Computed values

At the PBEsol level, HgInAs [C2/m] (+2.4% uniaxial strain along [001]) shows a volume of 23.6 Å³ per atom.

According to PET-OMAD-S (machine-learned potential), In3Ga4BN8 [P3m1] has a volume of 12.2 Å³ per atom.

At the PBEsol level, orthorhombic PdTa<sub>3</sub> [#65] (at p = 4 GPa) shows a volume of 16.5 Å³ per atom.

According to r2SCAN, rhombohedral Ag<sub>2</sub>KPCl<sub>6</sub> [#146] (ε<sub>biax</sub> = +3% in the (0001) plane) has a volume of 28.3 Å³ per atom.

At the rev-vdW-DF2 level, PNO2F6 [C2/m] (at 1 GPa) shows a volume of 11.3 Å³ per atom.

According to r2SCAN, rhombohedral AlLuB<sub>2</sub>O<sub>6</sub> [#148] (ε<sub>biax</sub> = +2.4% in the (0001) plane) has a volume of 9.8 Å³ per atom.

According to PBEsol, rhombohedral NiBa<sub>3</sub>O<sub>4</sub> [#167] (ε<sub>biax</sub> = +0.5% in the (0001) plane) has a volume of 17.9 Å³ per atom.

At the r2SCAN level, LaPtSbO6 [P312] shows a volume of 14.0 Å³ per atom.